When a Si vacancy with added H near the interface of nitrided SiO2 on 4H-SiC(11-20) (interface 1, depth 2.2 Å on the 4H-SiC side) is calculated with HSE06 (remark: one site in one model; this method missed its lab check), the isotropic C-13 hyperfine coupling of the atom with the most spin (charge state -2) is 110.5 MHz.